DFT (r2SCAN) run on CuCdAlS₃ in #8, (010) facet, 3.8-Å-thick slab finished: VBM depth below vacuum = 5.50 eV
HSE12s run on Ra₂TeF₂ in #139, (100) facet, 4.4-Å-thick slab finished: CBM depth below vacuum = 1.52 eV
SevenNet-l3i5 (machine-learned potential) run on BaNi₂Si in #194 finished: formation energy = -0.50 eV atom⁻¹
vdW-DF-C09 run on Y₆RhZn in #12, gallium replacing zinc, substitution level 1/4 finished: density of states within about 0.4 eV of the Fermi energy = 1.284 states/eV per atom
DFT (LDA) run on CsClF in #139, (110) facet, 12.0-Å-thick slab finished: CBM depth below vacuum = 3.06 eV
DFT (r2SCAN) run on Sc3BPb in R-3m, Mg substituting for Pb, 1 in 7 finished: total spin magnetic moment of the cell = 0.067 μB, largest local spin magnetic moment μ_spin = 0.002 μB
rMS-RPBEl run on Au3Cu3Ga in P63/m (remark: doubtful: it includes the strain energy of another functional's geometry) finished: formation energy = -0.11 eV atom⁻¹
DFT (LDA) run on Ni₂Sn₃ in #167, (101̄1) facet, 10.5-Å-thick slab finished: E_surf = 1.20 J m-2
DFT (r2SCAN) run on Y6Rh5Pd in Cmmm finished: volume per atom = 20.2 Å³ per atom
r²SCAN+D3(BJ) run on InAsS3 in Pnma, Si substituting for As, 1 in 8 (remark: doubtful) finished: substitution energy = 0.03 eV
hybrid DFT (HSE06) run on Hf2WSi3C6 in P3m1 finished: density of states within about 0.4 eV of the Fermi energy = 0.139 states/eV per atom
vdW-DF3-opt1 run on ordered CdS₀.₇₅Te₀.₂₅ in #8 (remark: doubtful: the gap is so narrow that the bands may be inverted) finished: m_e* = 0.07 m₀